Task: estimate the r2SCAN result for Dy2Al (Pnma).
Answer: reflectivity (450 nm) 48 %, reflectivity (550 nm) 52 %, reflectivity (633 nm) 52 % and reflectivity (650 nm) 53 %

Q: What does r2SCAN give for tetragonal RuNiScSi2 (I-4m2, No. 119)?
A: The reflectivity (450 nm) is 44 %, the reflectivity (550 nm) is 45 %, the reflectivity (633 nm) is 60 % and the reflectivity (650 nm) is 60 %.

Task: estimate the r2SCAN result for USiSe (I4/mmm).
Answer: reflectivity (450 nm) 36 %, reflectivity (550 nm) 40 %, reflectivity (633 nm) 42 % and reflectivity (650 nm) 42 %

Q: What does r2SCAN give for orthorhombic AlPdCa (Imma, No. 74)?
A: The reflectivity (450 nm) is 53 %, the reflectivity (550 nm) is 66 %, the reflectivity (633 nm) is 66 % and the reflectivity (650 nm) is 67 %.

Q: What does r2SCAN give for orthorhombic AuY (Pnma, No. 62)?
A: The reflectivity (450 nm) is 46 %, the reflectivity (550 nm) is 52 %, the reflectivity (633 nm) is 56 % and the reflectivity (650 nm) is 57 %.

Task: estimate the r2SCAN result for Mg2HfPt3 (P-3m1).
Answer: reflectivity (450 nm) 40 %, reflectivity (550 nm) 62 %, reflectivity (633 nm) 73 % and reflectivity (650 nm) 74 %

Task: estimate the r2SCAN result for tetragonal NiVZr2 (P4/mmm, No. 123).
Answer: reflectivity (450 nm) 45 %, reflectivity (550 nm) 55 %, reflectivity (633 nm) 57 % and reflectivity (650 nm) 57 %

Task: estimate the r2SCAN result for Y4Ru3Pd (P4/mmm).
Answer: reflectivity (450 nm) 42 %, reflectivity (550 nm) 43 %, reflectivity (633 nm) 54 % and reflectivity (650 nm) 56 %

Task: estimate the r2SCAN result for 1T-VLiS2.
Answer: reflectivity (450 nm) 29 %, reflectivity (550 nm) 27 %, reflectivity (633 nm) 24 % and reflectivity (650 nm) 24 %

Task: estimate the r2SCAN result for orthorhombic Ir3VTi4 (Pmmm, No. 47).
Answer: reflectivity (450 nm) 51 %, reflectivity (550 nm) 59 %, reflectivity (633 nm) 61 % and reflectivity (650 nm) 60 %

Task: estimate the r2SCAN result for tetragonal Rh3Ti2Zr (P4/mmm, No. 123).
Answer: reflectivity (450 nm) 45 %, reflectivity (550 nm) 49 %, reflectivity (633 nm) 55 % and reflectivity (650 nm) 56 %

Task: estimate the r2SCAN result for tetragonal Pd2CaP2 (P4/mmm, No. 123).
Answer: reflectivity (450 nm) 37 %, reflectivity (550 nm) 41 %, reflectivity (633 nm) 43 % and reflectivity (650 nm) 44 %

Task: estimate the r2SCAN result for orthorhombic Zn2CuPd (Pmmn, No. 59).
Answer: reflectivity (450 nm) 49 %, reflectivity (550 nm) 68 %, reflectivity (633 nm) 80 % and reflectivity (650 nm) 81 %

Q: What does r2SCAN give for tetragonal Sn4AuCu3Sr2 (P-4m2, No. 115)?
A: The reflectivity (450 nm) is 44 %, the reflectivity (550 nm) is 45 %, the reflectivity (633 nm) is 60 % and the reflectivity (650 nm) is 63 %.

Task: estimate the r2SCAN result for tetragonal AlV2Ta (P4/mmm, No. 123).
Answer: reflectivity (450 nm) 48 %, reflectivity (550 nm) 55 %, reflectivity (633 nm) 54 % and reflectivity (650 nm) 54 %

Q: What does r2SCAN give for TiHg2Cd (P4/mmm)?
A: The reflectivity (450 nm) is 50 %, the reflectivity (550 nm) is 46 %, the reflectivity (633 nm) is 46 % and the reflectivity (650 nm) is 46 %.

Q: What does r2SCAN give for LaIrAuSn2 (P4/nmm)?
A: The reflectivity (450 nm) is 42 %, the reflectivity (550 nm) is 47 %, the reflectivity (633 nm) is 49 % and the reflectivity (650 nm) is 50 %.

Q: What does r2SCAN give for Mg4Pd5Au4 (I4/m)?
A: The reflectivity (450 nm) is 55 %, the reflectivity (550 nm) is 61 %, the reflectivity (633 nm) is 66 % and the reflectivity (650 nm) is 67 %.

Task: estimate the r2SCAN result for trigonal Zn2Pt3Ti (P-3m1, No. 164).
Answer: reflectivity (450 nm) 41 %, reflectivity (550 nm) 47 %, reflectivity (633 nm) 54 % and reflectivity (650 nm) 55 %

Task: estimate the r2SCAN result for MgPt4In3 (I4/mmm).
Answer: reflectivity (450 nm) 47 %, reflectivity (550 nm) 60 %, reflectivity (633 nm) 63 % and reflectivity (650 nm) 64 %

Q: What does r2SCAN give for orthorhombic Rh3YGe2 (Imma, No. 74)?
A: The reflectivity (450 nm) is 43 %, the reflectivity (550 nm) is 54 %, the reflectivity (633 nm) is 59 % and the reflectivity (650 nm) is 59 %.

Q: What does r2SCAN give for hexagonal Zn4NiLa (P-6m2, No. 187)?
A: The reflectivity (450 nm) is 55 %, the reflectivity (550 nm) is 57 %, the reflectivity (633 nm) is 53 % and the reflectivity (650 nm) is 54 %.

Task: estimate the r2SCAN+rVV10 result for LaBiSb (Cmcm).
Answer: reflectivity (450 nm) 50 %, reflectivity (550 nm) 49 %, reflectivity (633 nm) 48 % and reflectivity (650 nm) 48 %

Task: estimate the r2SCAN result for rhombohedral AlAu6Sr2Si (R-3m, No. 166).
Answer: reflectivity (450 nm) 49 %, reflectivity (550 nm) 60 %, reflectivity (633 nm) 65 % and reflectivity (650 nm) 65 %

Q: What does r2SCAN give for tetragonal Pt3Fe2Nb (P4/mmm, No. 123)?
A: The reflectivity (450 nm) is 58 %, the reflectivity (550 nm) is 62 %, the reflectivity (633 nm) is 66 % and the reflectivity (650 nm) is 65 %.

Task: estimate the r2SCAN result for hexagonal PbAgSm (P63mc, No. 186).
Answer: reflectivity (450 nm) 48 %, reflectivity (550 nm) 54 %, reflectivity (633 nm) 57 % and reflectivity (650 nm) 58 %

Task: estimate the r2SCAN result for orthorhombic Zn9Pd2Sr3 (Immm, No. 71).
Answer: reflectivity (450 nm) 56 %, reflectivity (550 nm) 71 %, reflectivity (633 nm) 71 % and reflectivity (650 nm) 71 %

Q: What does r2SCAN give for tetragonal InAu6Sb (P4/mmm, No. 123)?
A: The reflectivity (450 nm) is 67 %, the reflectivity (550 nm) is 70 %, the reflectivity (633 nm) is 74 % and the reflectivity (650 nm) is 74 %.

Q: What does r2SCAN give for tetragonal PdFeV2 (P4/mmm, No. 123)?
A: The reflectivity (450 nm) is 62 %, the reflectivity (550 nm) is 60 %, the reflectivity (633 nm) is 63 % and the reflectivity (650 nm) is 64 %.

Q: What does r2SCAN give for rhombohedral MnV3Hf2 (R-3m, No. 166)?
A: The reflectivity (450 nm) is 56 %, the reflectivity (550 nm) is 62 %, the reflectivity (633 nm) is 65 % and the reflectivity (650 nm) is 64 %.

Task: estimate the r2SCAN result for YNi3P2 (C2/m).
Answer: reflectivity (450 nm) 41 %, reflectivity (550 nm) 46 %, reflectivity (633 nm) 49 % and reflectivity (650 nm) 50 %

Q: What does r2SCAN give for Sc2AlGe2 (P4/mbm)?
A: The reflectivity (450 nm) is 55 %, the reflectivity (550 nm) is 54 %, the reflectivity (633 nm) is 53 % and the reflectivity (650 nm) is 53 %.